Computed values

zinc-blende GaAs, osmium replacing gallium, charge 0, spin 1/2, about C3v symmetry, nucleus: As with 4 Ga at 2.45 Å, 6.12 Å from the atom with the most spin, mean of 3 alike by HSE06 hybrid DFT (remark: sensitive to the k-mesh; rough, as it's sensitive to the k-mesh) → CQ(⁷⁵As) 6.72 MHz, quadrupolar asymmetry parameter ηQ 0.15